Simulation summary

Task: estimate the HSE06 ΔSCF result for a Si atom (bonded to 3 C at 1.90 to 1.96 Å and 1 Si at 2.49 Å; 1.9 Å from the defect's centre; 6.4 Å into the 4H-SiC from the interface at the C face (000-1) of 4H-SiC) at a C vacancy (charge -2; 6.4 Å into the 4H-SiC from the interface at the Si face (0001) of 4H-SiC) in a stack of SiO2 on the polar faces of 4H-SiC (remark: atoms' shifts narrowly missed their lab check; one small model of the interface; the frozen core made Si's shifts 12% too large in test molecules).
Answer: change in the same atom's Si 2p binding energy on introducing the defect -1.79 eV

Task: estimate the r2SCAN ΔSCF on HSE06 geometries result for a Si atom (bonded to 3 O at 1.62 to 1.65 Å and 1 C at 1.83 Å; bonded to the added C; 3.2 Å into the amorphous SiO2 from the interface) at a Si dangling bond (backed by three O) with added CH3 (charge 0; 2.8 Å into the amorphous SiO2 from the interface) in a stack of SiO2/Si(001) (remark: atoms' shifts narrowly missed their lab check; one small model of the interface; the frozen core made Si's shifts 12% too large in test molecules).
Answer: change in the same atom's Si 2p binding energy on introducing the defect -0.29 eV